Compound, System, Method, Remark, Result
"bare Cu(111) versus methylated amorphous SiO2 (a model of SiOCH), with 2.8 Si-CH3 and 1.4 OH per nm²", "initial uptake of bis(acetylacetonato)dicarbonylruthenium with no inhibitor, partial pressure of the precursor: 10 Pa", transition-state theory on rev-vdW-DF2//r2SCAN+rVV10 (no better than guessing on published processes), "this method missed its lab check on sticking probabilities; first steps on ideal surfaces, not a film's selectivity; one patch of a glass that a learned potential made; the limits are for a further step that takes 1 s or no time; the slab may have a lower form; this approach missed its lab check on selectivity; uptake on Cu(111) may be too high", lower limit of log10 of the uptake-rate ratio Cu(111)/SiOCH at 150 °C 9.2; lower limit of log10 of the uptake-rate ratio Cu(111)/SiOCH at 250 °C 5.4; lower limit of log10 of the uptake-rate ratio Cu(111)/SiOCH at 350 °C 2.7; upper limit of log10 of the uptake rate on Cu(111) over that on SiOCH at 150 °C 12.4; upper limit of log10 of the uptake rate on Cu(111) over that on SiOCH at 250 °C 11.4; upper limit of log10 of the uptake rate on Cu(111) over that on SiOCH at 350 °C 10.6
a-InGaZnO4 slab with 6.9 surface OH per nm², "reaction O-H* + Ru(dmbd)(CO)3 → O-Ru(CO)3(dmbd·H)* (Ru(dmbd)(CO)3 = tricarbonyl(2,3-dimethylbutadiene)ruthenium), 1.16 nm² supercell, gas pressure 10 Pa", transition-state theory on HSE06-D3(BJ)//r2SCAN+rVV10, r2SCAN+rVV10 missed its lab check on sticking probabilities; a lower path may exist; one patch of a glass that a learned potential made; the slab has a lower form; with estimated vibrations, base-10 logarithm of the unimolecular rate constant from the adsorbed state in s⁻¹ at 250 °C -5.0
hydroxylated monoclinic ZrO2(-111) facet bearing 4.5 bridging OH groups per square nanometer, "reaction O-H* + HfCl4 → O-HfCl3* + HCl at a full inhibitor layer of acetic acid (bound by AcOH + OH* → C2H3O2* + H2O; 4.5 per nm²), less one molecule per cell,, 1.33 nm² supercell, gas pressure 10 Pa", transition-state theory on ωB97M-V//r2SCAN+rVV10, not checked against measurements; with estimated vibrations, "Arrhenius activation energy for reaction from the adsorbed state (250 °C) 0.70 eV; base-10 logarithm of the unimolecular rate constant from the adsorbed state in s⁻¹ at 250 °C 6.4; log10 of the backward rate constant (s⁻¹) at 250 °C 11.5; Arrhenius desorption energy E_des of the gaseous product, T = 250 °C 0.62 eV; log10 of the desorption rate constant of the gaseous product in s⁻¹ at 250 °C 9.2; log10 of the reactive uptake coefficient at 250 °C 0.0"
a-Al2O3 slab with 7.2 surface OH per nm², "reaction [C6H6N]* + WOCl4 → Cl* + [C6H6N]WOCl3 at a full inhibitor layer of aniline (bound by aniline + OH* → C6H6N* + H2O; 4.5 per nm²), cell footprint 1.11 nm²", r2SCAN+rVV10, "not checked against measurements; from a constrained structure, not a true saddle; one patch of a glass that a learned potential made; the constraint may raise the top; the slab has a lower form", energy of the transition state with respect to the separated reactants 1.66 eV; Ea from the adsorbed state 2.18 eV